Computed values

Task: estimate the PBEsol result for interfacial diffusion of P at the Ru(0001)/TiN(111) coincidence interface with Ti-terminated TiN (16:13 supercell match, relative rotation 13.9°, with the strain (0.3% and 0.3%) applied to TiN) (remark: the same calculation in r2SCAN missed its lab check; an idealized interface).
Answer: relative energy of substitutional P, referenced to the most stable P state there 0.00 eV, E(P_Ru + V_Ru pair) − E(most stable P state there) 1.50 eV and ΔE_int for P (interstitial or interstitialcy, relative to the most stable P state there) 2.33 eV